A free-standing (0001) nanofilm (thickness 3.02 nm) of hexagonal Os [P6$_{3}$/mmc, no. 194] (number of atomic layers N = 14) was studied in PBEsol + non-self-consistent spin-orbit coupling on rescaled r2SCAN geometries, where its density of states at the Fermi level equals 0.680 states/(eV atom).

Within LDA on PBEsol geometries, N randomly substituted for C in cubic TaC [Fm-3m, no. 225] (defect-to-lattice-site ratio 2.9:100, corresponding to 6% of the carbon positions) is found to have a density of states at the Fermi level of 0.33 states/(eV atom).

Within LDA on PBEsol geometries, randomly placed interstitial N atoms in Co [P63/mmc] (3.1 per 100 lattice sites, begun with parallel moments) is found to have a density of states at the Fermi level of 0.89 states/(eV atom).

Within LDA on PBEsol geometries, randomly placed interstitial H atoms in Ta [Im-3m] (3.0 per 100 lattice sites) is found to have a density of states at the Fermi level of 1.2 states/(eV atom).